With rev-vdW-DF2//r²SCAN+rVV10, we obtain for the reaction SiH3CH3(g) → SiH2CH3* + H* (dissociative adsorption) at the two atoms of one dimer (bare Si and bare Si) on clean Si(001)-2×1 having a lone germanium atom in the subsurface position just under the site (2.36 nm² cell) (remark: not checked against measurements) an adsorption energy before reaction (negative if bound) of -0.56 eV and a ΔE_rxn from the separated reactants to the product of -2.12 eV. With r²SCAN+rVV10, we obtain for the etch step COF2(g) → COF (on 1 Hf and 1 O) + F (on 2 Hf) (COF2 breaking its C-F bond) on HfO₂(001) (monoclinic phase, bare surface) (1.06 nm² cell) (remark: not checked against measurements; the surface is metastable, as it has a lower form) an adsorption energy before reaction (negative if bound) of -0.93 eV and a ΔE from the separated reactants to the product of -3.68 eV.